3C-SiC, interstitial N atom, total magnetic moment 0 μB for q = +1 and 1 μB for q = 0 by DD-r²SCAN (remark: the spin is unsure; a lower electronic state was found) → transition level above valence band (+1/0) 1.14 eV, transition level below conduction band (+1/0) 1.46 eV
HfZrO₄ (space group Pc, #7), O vacancy defect adjacent to a substitutional Mg impurity at the Hf site, O position, neighbour shell 2 Hf + 1 Zr averaging 2.11 Å, spin moment 0 μB at q = +2, 1 μB at q = +1 by DD-r²SCAN (remark: one charge is never the lowest (negative U)) → transition level above valence band (+2/+1) 1.40 eV, transition level below conduction band (+2/+1) 4.94 eV
HfO₂ (space group Pca2₁, #29), substitutional Y impurity at the Hf site adjacent to a substitutional Sr impurity at the Hf site, minimum-energy configuration at every charge state by DFT (r2SCAN) (remark: the pair may not be bound; its two charges lie on unlike sites or axes; not checked against measurements) → transition level above valence band (-1/-3) 0.60 eV, pressure coefficient of the transition level's height above the valence band (-1/-3) 10 meV/GPa, pressure coefficient of the transition level's depth below the conduction band (-1/-3) 1 meV/GPa
wurtzite AlN (space group P6₃mc, #186), substitutional S impurity at the N site adjacent to a substitutional Ga impurity at the Al site, minimum-energy configuration at every charge state by DD-r²SCAN (remark: not checked against measurements) → transition level above valence band (0/-1) 5.98 eV, pressure coefficient of the transition level's height above the valence band (0/-1) 21 meV/GPa, pressure coefficient of the transition level's depth below the conduction band (0/-1) 22 meV/GPa